{"formula": "gaseous (cyclopentadienyl)tris(dimethylamido)titanium (TiCp(NMe2)3)", "case": "Ti atom (bonded to 3 N and 5 C), molecule in isolation", "xc": "PBEsol ΔSCF on r2SCAN+rVV10 geometries", "remark": "its calibration, in a metal, may not carry over; less sure for a transition metal in a compound", "EB(Ti 2p3/2) (E_vac = 0, calibrated to one experimental line) [eV]": 460.48}
{"formula": "amorphous HfO2 with 6.7 OH per 100 Å² of surface", "case": "H2O adsorbed on a full inhibitor layer of ethanol (bound by EtOH + OH* → C2H5O* + H2O; 5.9 per nm²), 1.19 nm² surface unit cell, gas-phase pressure of 10 Pa", "xc": "transition-state theory on HSE06-D3(BJ)//r2SCAN+rVV10", "remark": "r2SCAN+rVV10 missed its lab check on layers' densities and losses; one patch of a glass that a learned potential made; the reference surface relaxed to a lower form", "log10 θeq of the intact molecule at 250 °C, neglecting reactions": -3.4}